Simulation summary

## Y₂Rh in No. 225
vdW-DF-C09 results
lowest optical phonon at the zone centre (negative if imaginary): 147.3 cm⁻¹

## IrPd₃Cu₄ in No. 123
MACE-MPA-0 (machine-learned potential) results
formation energy: -0.01 eV/atom

## Mg3CdSTe3 in R3m
GGA-PBEsol results
elastic constant C13: 28.10 GPa
elastic constant C33: 61.32 GPa
elastic constant C44: 11.61 GPa
Poisson's ratio (Hill average): 0.355
longitudinal speed of sound in a polycrystal: 3.793 km/s
transverse speed of sound in a polycrystal: 1.798 km/s

## BeMgCd2Te2Se2 in Cmm2
AM05 results
hole mass (harmonic mean over directions): 0.306 m_e
energy of mixing from BeMgCd2Te4 and BeMgCd2Se4 in the P-42m structure: 18.56 meV/atom

## chalcopyrite CuGaTe₂ in No. 122
HSE results
volume: 27.6 Å³/atom

## IrSnTe in No. 14, (001)-plane biaxial strain: -3%
GAM results
remark: doubtful: the gap is so narrow that the bands may be crossed or inverted
calculated band gap: 0.04 eV

## CeHI₂ in No. 194
r2SCAN+D3(BJ) results
magnetic moment: 0.25 μB/atom

## InB3N4 in P-4m2
r²SCAN results
calculated band gap: 1.86 eV

## B₂NP in No. 31
MACE-MPA-0 (machine-learned potential) results
shear modulus (Hill average): 92.88 GPa
Young's modulus (Hill average): 236.8 GPa
Poisson's ratio (Hill average): 0.275
Vickers hardness (empirical estimate): 14.02 GPa
longitudinal speed of sound in a polycrystal: 9.869 km/s
transverse speed of sound in a polycrystal: 5.501 km/s

## CaCu₄As₂ in No. 166, sheared by +4.5% between the [0001] and [11̄00] axes
GGA-PBEsol results
lowest optical phonon at the zone centre (negative if imaginary): 64.95 cm⁻¹

## NiCu₃Al₂ in No. 164
GGA-PBEsol results
volume: 12.4 Å³/atom

## L12 CrPd₃ in No. 221, [001] axis strained uniaxially by -0.5%
GGA-PBEsol results
magnetic moment: 0.00 μB/atom

## CsAgS in No. 129
GGA-PBEsol results
formation energy: -0.64 eV/atom

## ordered Sc₀.₅Ga₀.₅N in No. 8, [010] axis strained uniaxially by +1%
GGA-PBEsol results
energy relative to the unstrained cell: 0.710 meV/atom
uniaxial stress, positive in tension: 1.833 GPa

## Ga₂AsPS₆Se₂ in No. 1
LDA results
remark: doubtful: it includes the strain energy of another functional's geometry
energy of mixing from GaAsS3Se and GaPS3Se in the P1 structure: 0.972 meV/atom

## MnCuN in No. 129, 12 GPa
PBEsol+DMFT results
largest lasting moment of a d shell in the paramagnet: 3.394 μB
largest instantaneous moment of a d shell: 3.619 μB

## Nb₃MoS₈ in No. 160, (0001)-plane biaxial strain: +1.5%
r2SCAN+D3(BJ) results
lowest optical phonon at the zone centre (negative if imaginary): 59.60 cm⁻¹

## YAgS₂ in No. 10
r²SCAN results
mean distance from the Ag site to its 4 nearest neighbours: 2.620 Å

## Cu2SnS3 in Cc, at 9 GPa
GGA-PBEsol results
longest distance from Sn to its first shell of neighbours: 2.452 Å
change in volume: -8.799 %

## PtPdAgSb in F-43m
SevenNet-0 (machine-learned potential) results
lowest optical phonon at the zone centre (negative if imaginary): 65.52 cm⁻¹

## V2MoN3 in R32
r²SCAN results
density of states within about 0.4 eV of the Fermi level: 0.400 states/eV per atom
shear modulus (Hill average): 255.7 GPa
Young's modulus (Hill average): 621.0 GPa
highest zone-centre vibration of the computed cell: 644.4 cm⁻¹
energy of mixing from MoN and VN in the P-6m2 structure: -41.51 meV/atom
Poisson's ratio (Hill average): 0.214

## ZnSe in R3m
N12 results
calculated smallest direct gap: 1.408 eV
measured: ZnSe (cubic, F-43m): band gap = 2.6 eV

## AlZr₂Sn in No. 139
GGA-PBEsol results
density of states within about 0.2 eV of the Fermi level: 0.581 states/eV per atom
mean Fermi velocity: 5.680 10⁵ m/s
shear modulus (Hill average): 29.46 GPa
Young's modulus (Hill average): 81.16 GPa
elastic constant C11: 121.5 GPa
elastic constant C12: 120.5 GPa

## Ti2PdFeZn2In2 in P-4m2
r²SCAN results
remark: doubtful
magnetic moment: 0.13 μB/atom

## HfTiPt2W2 in Imm2
HSE results
bulk modulus: 226 GPa

## BaAlSnH in No. 156
r2SCAN+D3(BJ) results
formation energy: -0.62 eV/atom

## CuAl₄ in No. 166
HISS results
lowest optical phonon at the zone centre (negative if imaginary): 98.19 cm⁻¹

## HfMoSi₂C₄ in No. 156
HSE results
lowest optical phonon at the zone centre (negative if imaginary): 64.84 cm⁻¹

## α-TeO2 in P41212
SevenNet-l3i5+D3(BJ) (machine-learned potential) results
formation energy: -1.09 eV/atom
measured: formation enthalpy = -322.6 kJ/mol (298 K)

## CdZn₃GeO₆ in No. 160
PBEsol0+SOC results
calculated band gap: 2.10 eV

## NbRhPb in No. 216
GGA-PBEsol results
electron effective mass: 0.21 m_e

## Fe4Al3 in I4/mmm, +3% uniaxial strain along [001]
PET-OMat-S (machine-learned potential) results
energy relative to the unstrained cell: 2.551 meV/atom
uniaxial stress, positive in tension: 2.191 GPa